Simulation summary

Compound  Case  Method  Remark  Result
clean C54 TiSi$_{2}$(001) surface  surface Ti atom (bonded to H and 8 Si, and to C of the adsorbate; 0.1 Å above the adsorbate-free surface's top heavy atom) beside intact adsorbed InMe3, coverage 0.64 per nm²  RPBE ΔSCF on r2SCAN+rVV10 geometries  its lab check passed, but had no case like this; the thin slab distorts; the surface is metastable, as it has a lower form; at best metastable, as a reacted form is lower  XPS chemical shift of Ti 2p3/2 from the substrate component 0.72 eV
TiN(111), with a full layer of O in the places of the next N, and H on one O in three  surface Ti atom (bonded to 3 O, and to 2 F and Cl of the adsorbate; 1.2 Å above the adsorbate-free surface's top heavy atom) beside reacted ClF3 (split into Cl (on Ti), 2 × F (on Ti) and HF (with H from the slab, with no bond to the surface)), coverage 1.08 per nm²  r2SCAN ΔSCF on r2SCAN+rVV10 geometries  its lab check passed, but had no case like this; an idealized termination; other products may be lower  XPS chemical shift of Ti 2p3/2 from the substrate component 2.03 eV; initial-state contribution to the Ti 2p3/2 core-level shift relative to the substrate peak 1.77 eV; final-state contribution to the Ti 2p3/2 core-level shift relative to the substrate peak 0.26 eV